rev-vdW-DF2 run on splitting of adsorbed CH3CH2C into adsorbed CH3CHC and one hydrogen adatom on the silicon-terminated (10-11) plane of hexagonal MoSi2 (remark: not checked against measurements) finished: Δ_rE for separately adsorbed species = -0.18 eV
B2GP-PLYP-D3(BJ)//ωB97X-D3(BJ) run on the gas-phase dissociative electron attachment e⁻ + POBr2 → POBr⁻ + Br (remark: not checked against measurements) finished: thermodynamic threshold energy at 0 K = -0.46 eV